When CaLaCrMoO<sub>6</sub> (Pc) is calculated with r²SCAN+U shifted to the HSE06 gap, the calculated absorption onset energy minus bandgap is 0.18 eV, the direct absorption edge (α = 10 μm⁻¹) is 1.95 eV, the 589 nm absorption coefficient due to k-conserving transitions is 10 per μm and the η<sub>max</sub> of an ideal 0.5 μm thick solar cell (direct transitions only) is 18.1 %.
When Li<sub>2</sub>Fe<sub>3</sub>SnO<sub>8</sub> (Cc) is calculated with r²SCAN+U shifted to the HSE06 gap, the calculated absorption onset energy minus bandgap is 0.33 eV, the direct absorption edge (α = 10 μm⁻¹) is 1.57 eV, the 589 nm absorption coefficient due to k-conserving transitions is 11 per μm and the η<sub>max</sub> of an ideal 0.5 μm thick solar cell (direct transitions only) is 23.0 %.
When Ca<sub>2</sub>ZnBiSb (Cmc2<sub>1</sub>) is calculated with r²SCAN+rVV10 shifted to the HSE06 gap, the calculated absorption onset energy minus bandgap is 0.20 eV, the direct absorption edge (α = 10 μm⁻¹) is 1.97 eV, the 589 nm absorption coefficient due to k-conserving transitions is 14 per μm and the η<sub>max</sub> of an ideal 0.5 μm thick solar cell (direct transitions only) is 10.4 %.
When MnPt<sub>3</sub>O<sub>8</sub> (R-3m) is calculated with r²SCAN+rVV10 shifted to the HSE06 gap, the calculated absorption onset energy minus bandgap is 0.01 eV, the direct absorption edge (α = 10 μm⁻¹) is 3.10 eV, the 589 nm absorption coefficient due to k-conserving transitions is 0.00 per μm and the η<sub>max</sub> of an ideal 0.5 μm thick solar cell (direct transitions only) is 8.4 %.
When SrV6O11 (P21/m) is calculated with r²SCAN+U shifted to the HSE06 gap, the calculated absorption onset energy minus bandgap is 0.00 eV, the direct absorption edge (α = 10 μm⁻¹) is 1.67 eV, the 589 nm absorption coefficient due to k-conserving transitions is 15 per μm and the η<sub>max</sub> of an ideal 0.5 μm thick solar cell (direct transitions only) is 32.7 %.
When skutterudite Sn3Ir2Te3 (R-3) is calculated with r²SCAN+rVV10 shifted to the HSE06 gap, the calculated absorption onset energy minus bandgap is 0.12 eV, the direct absorption edge (α = 10 μm⁻¹) is 2.13 eV, the 589 nm absorption coefficient due to k-conserving transitions is 9.1 per μm and the η<sub>max</sub> of an ideal 0.5 μm thick solar cell (direct transitions only) is 29.0 %.
We ran r²SCAN shifted to the HSE06 gap on RaZnAsF (P4/nmm) and found that its calculated absorption onset energy minus bandgap is 1.52 eV, its direct absorption edge (α = 10 μm⁻¹) is 2.89 eV, its 589 nm absorption coefficient due to k-conserving transitions is 0.59 per μm and its η<sub>max</sub> of an ideal 0.5 μm thick solar cell (direct transitions only) is 6.4 %.
We ran r²SCAN+rVV10 shifted to the HSE06 gap on Rb<sub>2</sub>VTeSe<sub>2</sub> (C2/m) and found that its calculated absorption onset energy minus bandgap is 0.25 eV, its direct absorption edge (α = 10 μm⁻¹) is 2.68 eV, its 589 nm absorption coefficient due to k-conserving transitions is 0.25 per μm and its η<sub>max</sub> of an ideal 0.5 μm thick solar cell (direct transitions only) is 14.9 %.
We ran r²SCAN+rVV10 shifted to the HSE06 gap on Rb<sub>2</sub>KNpCl<sub>8</sub> (P2/m) and found that its calculated absorption onset energy minus bandgap is 0.95 eV, its direct absorption edge (α = 10 μm⁻¹) is 3.09 eV, its 589 nm absorption coefficient due to k-conserving transitions is 0.37 per μm and its η<sub>max</sub> of an ideal 0.5 μm thick solar cell (direct transitions only) is 3.2 %.
We ran r²SCAN shifted to the HSE06 gap on α-AgSbS2 (C2/c) and found that its calculated absorption onset energy minus bandgap is 0.19 eV, its direct absorption edge (α = 10 μm⁻¹) is 2.65 eV, its 589 nm absorption coefficient due to k-conserving transitions is 0.00 per μm and its η<sub>max</sub> of an ideal 0.5 μm thick solar cell (direct transitions only) is 14.8 %.
When Ca<sub>3</sub>Ce<sub>2</sub>ZrN<sub>6</sub> (C2/m) is calculated with r²SCAN shifted to the HSE06 gap, the calculated absorption onset energy minus bandgap is 0.00 eV, the direct absorption edge (α = 10 μm⁻¹) is 2.47 eV, the 589 nm absorption coefficient due to k-conserving transitions is 0.00 per μm and the η<sub>max</sub> of an ideal 0.5 μm thick solar cell (direct transitions only) is 18.2 %.
We ran r²SCAN+U shifted to the HSE06 gap on Ti2Sn(PO4)3 (R-3c) and found that its calculated absorption onset energy minus bandgap is 0.05 eV, its direct absorption edge (α = 10 μm⁻¹) is 0.42 eV, its 589 nm absorption coefficient due to k-conserving transitions is 0.00 per μm and its η<sub>max</sub> of an ideal 0.5 μm thick solar cell (direct transitions only) is 1.9 %.
We ran r²SCAN+rVV10 shifted to the HSE06 gap on Ag<sub>3</sub>ReBr<sub>7</sub> (Cm) and found that its calculated absorption onset energy minus bandgap is 0.14 eV, its direct absorption edge (α = 10 μm⁻¹) is 2.74 eV, its 589 nm absorption coefficient due to k-conserving transitions is 0.00 per μm and its η<sub>max</sub> of an ideal 0.5 μm thick solar cell (direct transitions only) is 13.5 %.
We ran r²SCAN+rVV10 shifted to the HSE06 gap on KSrPSe<sub>4</sub> (P2<sub>1</sub>/m) and found that its calculated absorption onset energy minus bandgap is 0.36 eV, its direct absorption edge (α = 10 μm⁻¹) is 3.45 eV, its 589 nm absorption coefficient due to k-conserving transitions is 0.00 per μm and its η<sub>max</sub> of an ideal 0.5 μm thick solar cell (direct transitions only) is 6.6 %.
We ran r²SCAN+rVV10 shifted to the HSE06 gap on Rb3CeDy3Se8 (R-3m) (remark: 4f levels left out) and found that its calculated absorption onset energy minus bandgap is 0.41 eV, its direct absorption edge (α = 10 μm⁻¹) is 2.58 eV, its 589 nm absorption coefficient due to k-conserving transitions is 0.15 per μm and its η<sub>max</sub> of an ideal 0.5 μm thick solar cell (direct transitions only) is 14.4 %.
When MnSb2S4 (C2/m) is calculated with r²SCAN+rVV10 shifted to the HSE06 gap, the calculated absorption onset energy minus bandgap is 0.64 eV, the direct absorption edge (α = 10 μm⁻¹) is 2.78 eV, the 589 nm absorption coefficient due to k-conserving transitions is 0.39 per μm and the η<sub>max</sub> of an ideal 0.5 μm thick solar cell (direct transitions only) is 14.0 %.